Computed values

Within AM05, ordered Ba$_{0.25}$Sr$_{0.75}$S (P4/mmm, no. 123) (remark: doubtful) is found to have an electron band mass of 0.41 m₀.
CsRbNa$_{2}$SeS (Amm2, no. 38) was studied in PBEsol (remark: doubtful: it relaxed to a cell whose proportions differ from the given one's by over 8%), where its electron band mass equals 0.25 m₀.